Simulation summary

compound; space group; case; theory; remark; result
Zr5Zn; P4/mmm; (110) surface, 6.7 Å film; r2SCAN+rVV10+SOC; doubtful: it includes the strain energy of another functional's geometry; γ_surf 1.76 J/m²
Au2Ti; I4/mmm; W-on-Au substitution (W_Au), 1/18 substitution; r2SCAN meta-GGA; -; ΔE_sub 1.78 eV
Al3PtCa2; R-3m; -; r2SCAN meta-GGA; -; formation energy per atom -0.68 eV atom⁻¹
AlZn2Pt5(100); Pbam; 8.1 Å thick; r2SCAN meta-GGA; -; γ_surf 1.94 J/m²
Ga5CuCo4(110); P4/mmm; 8.0 Å thick; r2SCAN meta-GGA; -; vacuum work function 4.68 eV
Ge5Si; R32; neutral interstitial Li (Li_i), 48-atom simulation cell, Ge-rich chemical potentials; revTPSS; doubtful: it includes the strain energy of another functional's geometry; energy of formation 0.05 eV
CaAs; P-62m; (10-10) surface, 18.0 Å film; r2SCAN meta-GGA; -; vacuum work function 3.15 eV
LuRb3F6; C2/m; -; HISS; -; theoretical energy band gap 8.92 eV
HfNb2P; Cmcm; (010) surface, 4.9 Å film; r2SCAN meta-GGA; -; vacuum work function 3.73 eV
PdAu2; R-3m; (11-20) surface, 8.5 Å film; DFT (PBEsol); -; vacuum work function 5.08 eV
Ca4Zn2Al; R-3m; Hg substituting for Al, 1 in 4; DFT (PBEsol); -; density of electronic states g(E) within roughly 0.4 eV on either side of the Fermi level 0.676 states/eV per atom
LaBS3; C2/m; -; r2SCAN meta-GGA; -; "unit cell dimension a 10.35 angstrom; lattice parameter b 8.309 angstrom; unit-cell edge length c 4.575 angstrom"